First-principles data

Cu2O(100) with 5.6 bridging OH per nm² (a model of copper's native oxide), reaction MoOCl4 → MoOCl3* + Cl*, 1.43 nm² cell by r²SCAN+rVV10 → d_Mo-O (new bond, product state) 2.09 Å, d_Cl-Cu (new bond, product state) 2.51 Å
Si(111), with one H on each top Si atom, then modified (H replaced by Br: 5.2 per nm²), recoil ejection of Br from the surface, kick along the outward normal to the Br atom, which has 1 Br-Si bond to the surface and is outermost, 1.15 nm² cell at 0 K by DFT (r2SCAN) (remark: this method missed its lab check on differences between elements' cohesive energies) → energy cost of removing a neutral bromine atom with all atomic positions fixed 3.55 eV